Calculated properties

r²SCAN gives BaSc2Ag3 (P4/mmm) a density of 6.477 g/cm^3, a nearest-neighbor distance averaged over all atoms of 3.021 angstrom, a unit-cell parameter a of 3.576 angstrom, a cell parameter along the c axis of 11.04 angstrom and a Sc-site bond length averaged over the 14 nearest neighbours of 3.221 angstrom.